Within DFT (PBE), RuNi2Si6 in P-3m1 (+2.4% biaxial strain in the (0001) plane, other dimensions held) is found to have a density of electronic states g(E) within roughly 0.2 eV on either side of the Fermi level of 0.275 states/eV per atom.
Within MACE-MPA-0 (machine-learned potential), ScIn2GaO6 in R3 is found to have a volume of 12 Å³/atom.
LiCrS2 in P-3m1 was studied in HSEsol (remark: not the ground state), where its theoretical energy band gap equals 2.3 eV.
Within SevenNet-l3i5 (machine-learned potential), MgCdSSe in P3m1 (-2.4% biaxial strain in the (10-10) plane) is found to have a volume of 26 Å³/atom.
Within DFT (PBEsol), Rb4 Se4 Zr1 in P-43m, #215 (at the lattice parameters of Rb4TiSe4) is found to have a bulk modulus B0 of 21 GPa.
HfWCN in P3m1 was studied in DFT (PBEsol), where its mass per unit volume equals 14.66 g/cm³, its average distance from each atom to its closest neighbor equals 2.203 angstrom, its unit cell dimension a equals 2.970 angstrom, its unit-cell parameter c equals 5.760 angstrom and its mean W-site bond distance (CN = 6) equals 2.174 angstrom.
An isolated sheet of Ga2 Ge2 S5 was studied in DFT (LDA), where its E_vac − EF equals 5.7 eV.
When MnS (NaCl type, Fm-3m) is measured, the Debye temperature is 299 K (298 K, diffraction, X-ray Debye-Waller factors). Within DFT (r2SCAN), MnS in Cmc21 is found to have a θD from the mean sound velocity of 274.5 K.
WMo3Se2Te6 in P3m1 (+3% biaxial strain in the (0001) plane) was studied in rev-vdW-DF2, where its total energy per atom referenced to zero strain equals 20.59 meV atom⁻¹ and its average of the two in-plane principal stresses (tension taken as positive) equals 4.444 GPa.
Within PBE+D3(BJ), B1 P1 in R-3m, #166 is found to have a harmonic mean of the directional hole effective masses of 0.269 m₀.
In3 Na5 O4 in P2, #3 was studied in DFT (PBE), where its theoretical energy band gap equals 0.0 eV.
half-Heusler ScPtSb in F-43m was studied in DFT (PBEsol), where its theoretical min. direct gap equals 0.872 eV.
O3 Pb1 Zr1 in P4mm, #99 was studied in DFT (r2SCAN), where its harmonic mean of the directional hole effective masses equals 0.606 m₀.
Within DFT (PBEsol), Co1 Ni1 Si4 in R-3m, #166 (+1% uniaxial deformation along [1-100]) is found to have a density of electronic states g(E) within roughly 0.4 eV on either side of the Fermi level of 0.205 states/eV per atom, a total energy per atom referenced to zero strain of 0.832 meV atom⁻¹ and a longitudinal stress in uniaxial tension (+) or compression (−) of 2.179 GPa.
As1 In3 P1 Sb1 in Cm, #8 was studied in PET-MAD-S 1.6+D3(BJ) (machine-learned potential), where its enthalpy of formation equals -0.3 eV per atom.
S5 Se3 W4 in Cm, #8 was studied in GFN1-xTB (tight binding), where its average electron effective mass equals 0.62 m₀.
Within r²SCAN+rVV10, Hf1 N1 Zr1 in Cmmm, #65 ((100) biaxial strain, ε = -1.6%) (remark: doubtful: it includes the strain energy of another functional's geometry) is found to have a total energy per atom referenced to zero strain of 20.42 meV atom⁻¹.
Mg7 S6 Se1 in Imm2, #44 was studied in DFT (PBEsol), where its average electron effective mass equals 0.24 m₀.
Measurements on Fe (Fm-3m) find a C11 of 154 GPa (γ (fcc), single crystal, 1428 K, adiabatic, approximate), a C12 of 122 GPa (γ (fcc), single crystal, 1428 K, adiabatic, approximate) and a C44 of 77 GPa (fcc, 1428 K). Within DFT (r2SCAN), fcc Fe (remark: not the ground state; doubtful) is found to have an elastic stiffness coefficient c11 of 91.62 GPa, an elastic stiffness coefficient c12 of 185.8 GPa and an elastic stiffness coefficient c44 of 71.09 GPa.
Ge1 Mg2 N4 Sn1 in Pc, #7 (uniaxially strained by +2% along [001], zero transverse strain) was studied in DFT (PBE), where its harmonic mean of the directional hole effective masses equals 0.508 m₀.
SiAs2O7 in P63/m was studied in revTPSS, where its average electron effective mass equals 0.54 m₀.
Cs4BiTaCl12 in R-3m (+0.5% biaxial strain in the (0001) plane) was studied in PET-MAD-S 1.6+D3(BJ) (machine-learned potential), where its total energy per atom referenced to zero strain equals 0.108 meV atom⁻¹ and its average of the two in-plane principal stresses (tension taken as positive) equals 0.108 GPa.
Within PBE+U, Ba3 F2 Fe2 O5 in I4/mmm, #139 is found to have an enthalpy of formation of -2.8 eV per atom.
Within DFT (PBE), V2W3C in P4132 is found to have a max. atomic spin moment ms of 0.000 μB.